[r2SCAN] VSn2PtS8 [Cm], sheet, 2 layers: magnetic moment per atom = 0.08 μ_B/atom
[PBEsol] Na3Sr3Sb2Bi, slab cut parallel to the (10-10) plane, slab thickness of about 14 Å, indexed in the ordered cell, Sr atoms nearest the surface replaced with Eu: magnetic moment per atom = 0.78 μ_B/atom
[r2SCAN+SOC] CrIr [P-6m2, #187], (11-20) surface plane, t_film = 4.0 Å: magnetic moment per atom = 2.04 μ_B/atom
[PBEsol] MnRu2As [Fm-3m]: magnetic moment per atom = 0.99 μ_B/atom
[r2SCAN] LaVOSe2 [C2/m, #12], (010) surface plane, t_film = 3.9 Å: magnetic moment per atom = 0.40 μ_B/atom
[vdW-DF-C09] Ti2CrCo [Fm-3m, #225], (110) surface plane, t_film = 4.2 Å: magnetic moment per atom = 0.61 μ_B/atom
[PBEsol+SOC] Co, slab cut parallel to the (0001) plane, thickness ≈ 10 Å: magnetic moment per atom = 1.59 μ_B/atom
[r2SCAN+rVV10] CoNi3Al3 [Imm2, #44], (100) surface plane, t_film = 5.3 Å: magnetic moment per atom = 0.31 μ_B/atom